With r2SCAN, we obtain for MgZrN₂ in I4₁/amd a volume of 11.4 Å³ per atom.
Calculations on Cu₂Mo₂Te₅ in P2₁/c with r²SCAN+rVV10 yield a formation energy of -0.19 eV per atom.
With r2SCAN, we obtain for WMn₃Al₄Si₄ in C2/m a volume of 12.7 Å³ per atom.
With r2SCAN, we obtain for YV₄S₈ in P6₃/mmc a volume of 18.9 Å³ per atom.
With r²SCAN+U, we obtain for LiWO₃ in Cc a volume of 10.3 Å³ per atom.
With HSE06, we obtain for Ir₂VO₆ in P4₂/mnm a calculated band gap of 0.22 eV.
With r2SCAN, we obtain for WCu₃ in P-3 a calculated band gap of 0.00 eV.
Calculations on BaVO3 in R-3m (double counting: following, bands: r2scan, kelvin: 600) with r²SCAN+DMFT at 600 K yield a magnetic ions' share of the states at the poorer edge of the gap by DMFT, taken as 0 if there is no gap or a wide band sets it of 0.00 %.
With HSE06, we obtain for ordered Cs₀.₅Li₀.₅Ge in Fd-3m a calculated band gap of 0.97 eV.
Calculations on Cu₂Ru₂O₅ in C2/m with r2SCAN yield a largest atomic moment of 0.67 μB, a magnetisation of 0.00 T and a lead of parallel spins over the best other order of -158 meV per magnetic atom.
With r2SCAN, we obtain for NiPd₆Tl in P4/mmm (remark: the magnetic order is undecided) a magnetic moment of 0.27 μB per atom.
With r2SCAN, we obtain for Ba₃RuP₃ in P-1 a density of 5.19 g/cm³, an energy above competing phases of 91 meV/atom, a cohesive energy of 4.34 eV/atom and a states at Fermi level of 0.19 per eV per atom.
With r2SCAN, we obtain for CoAgGe in P2₁/m a density of 9.04 g/cm³, an energy above competing phases of 50 meV/atom, a cohesive energy of 3.84 eV/atom and a states at Fermi level of 0.16 per eV per atom.
With r2SCAN, we obtain for Zr2VAl3 in R-3m a largest atomic moment of 2.08 μB, a magnetisation of 0.00 T, a size of the spin polarisation at Fermi level of 0.00 % and a lead of parallel spins over the best other order of -347 meV per magnetic atom.
Calculations on YBiS3 in C2/m with r2SCAN yield a formation energy of -1.38 eV per atom.
Calculations on AlB8 in P21/c with r2SCAN yield a volume of 7.9 Å³ per atom.
With r2SCAN, we obtain for VWCu₂ in P2₁/m (remark: the magnetic order is undecided) a largest atomic moment of 1.05 μB, a magnetisation of 0.00 T, a size of the spin polarisation at Fermi level of 1 % and a lead of parallel spins over the best other order of -1 meV per magnetic atom.
With r²SCAN+U, we obtain for Nb₂VO₅ in Cc a density of 5.62 g/cm³ and an energy above competing phases of 57 meV/atom.
With r2SCAN, we obtain for AgBO₂ in I-4m2 a density of 6.40 g/cm³, an energy above competing phases of 217 meV/atom and a cohesive energy of 5.15 eV/atom.
Calculations on Li₉Fe₆Cr(PO₄)₈ in Pm with r²SCAN+U (remark: the magnetic order is undecided) yield a largest atomic moment of 3.46 μB, a magnetisation of 0.06 T and a lead of parallel spins over the best other order of -10 meV per magnetic atom.
With r2SCAN, we obtain for La4Nb6O19 in I23 a density of 6.22 g/cm³, an energy above competing phases of 100 meV/atom, a cohesive energy of 6.92 eV/atom and a states at Fermi level of 0.09 per eV per atom.
Calculations on Sr₅C₂Te in Cm with a learned potential, harmonic, on a structure that the potential relaxed and DFT didn't yield a lowest optical phonon at Γ (negative if imaginary) by a learned potential of 7 cm⁻¹, a highest phonon at Γ without the LO shift by a learned potential of 1677 cm⁻¹, a lowest phonon among the waves that double the cell (negative if imaginary) by a learned potential of -13 cm⁻¹, a most imaginary phonon (negative, or 0 if there is none) by a learned potential of -13 cm⁻¹ and a top of the phonon spectrum by a learned potential of 1677 cm⁻¹.
With diffusion Monte Carlo on cohesion (with LDA's fixed nodes, against r²SCAN+rVV10), we obtain for Sb14B19N19Te14S7 in P3 a correction by diffusion Monte Carlo to the cohesive energy of -0.19 eV per atom.
Calculations on Y₂Mn₃Si in R-3m (double counting: fixed, kelvin: 600) with r²SCAN+DMFT at 600 K with a fixed double counting, paramagnetic yield a paramagnet's gap by DMFT of 0.0 eV, a paramagnet's largest lasting local moment along one axis by DMFT of 2.67 μB and a largest instantaneous local moment along one axis by DMFT of 3.11 μB.
With r2SCAN, we obtain for Fe₂CuGe in P4/mmm an energy above competing phases of 19 meV/atom and a states at Fermi level of 0.37 per eV per atom.
Calculations on Fe₂VO₅ in Cc with r²SCAN+U yield a largest atomic moment of 3.92 μB, a magnetisation of 0.00 T and a lead of parallel spins over the best other order of -120 meV per magnetic atom.
With r2SCAN, we obtain for AuTaO4 in P21/m a formation energy of -1.89 eV per atom.
With r2SCAN, we obtain for Co₂VO₆ in P-31m a formation energy of -1.62 eV per atom.
Calculations on Ge₃MoSe₆ in P-1 with r²SCAN+rVV10 yield a volume of 25.0 Å³ per atom.
Calculations on CoNi₂Zn in I4/mmm with r2SCAN yield a calculated band gap of 0.00 eV.
With r2SCAN, we obtain for Bi₆IrO₁₂ in R-3 a bulk modulus of 128 GPa.
Calculations on MnO in F-43m with r²SCAN+U yield a density of 4.46 g/cm³ and an energy above competing phases of -56 meV/atom. In the lab, MnO (Fm-3m) shows a density of 5.37 g/cm³ (296 K).